1. 4H-SiC(000-1) with bilayer-height steps and H termination away from the reaction site, reaction C2H2(g) → C2H2* (addition to dangling bonds; one C atom bonds to each site) at an atom of a step's edge and a top atom bonded to it (bare Si and bare C), 2.62 nm² cell: RPBE//r2SCAN+rVV10 (remark: r2SCAN+rVV10 missed its lab check on barriers) activation barrier (from the adsorbed state) 0.33 eV, transition-state energy (relative to the separated reactants) 0.44 eV, reverse barrier 2.58 eV, overall barrier (largest rise from any state to a later one) 0.44 eV